Simulation summary

hydroxylated α-cristobalite SiO2(101) (single silanols, 4.9 OH/nm²), band of the bend of OH bonded to Si (mixed with the Si-O stretch of OH bonded to Si; motion of the slab's own bonds; 5 modes per cell) at the reacting site after the step Hf-O-H* + ZrCl4 → Hf-O-ZrCl3* + HCl (earlier: HfCl4 binds at O-H and loses Cl as HCl, then H2O replaces the grafted group's Cl with OH, releasing HCl (three times)), 1.6 nm² cell by rev-vdW-DF2 (remark: not checked against measurements; the product may have lower forms) -> surface-normal component of the infrared intensity per cell 320 km/mol
β-Si3N4(0001) surface terminated with 6.0 NH2 and 6.0 NH per nm², band of the antisymmetric N-H stretch of hydrogen-bonded NH2 bonded to Hf and Si (one mode per cell) at the reacting site after the step N-H* + HfCl4 → N-HfCl3* + HCl, 1.5 nm² cell by rev-vdW-DF2 (remark: not checked against measurements; the product may have lower forms) -> surface-normal component of the infrared intensity per cell 24 km/mol